First-principles data

An O atom (bonded to 3 In and 1 Zn; 2.36 Å from the defect) at an O vacancy (charge 0; the missing O was bonded to 3 In; nearest metals In at 2.0 Å, Zn at 2.2 Å, In at 2.4 Å, In at 2.5 Å and In at 2.9 Å) in amorphous In-Ga-Zn-O (In:Ga:Zn = 5:1:3) was studied in LAK on r²SCAN geometries (remark: such values missed their lab check; a learned potential made the glass; the structure isn't a minimum in HSE06; it may ionize in a larger cell), where its ¹⁷O quadrupole coupling constant (C_Q) equals 1.80 MHz.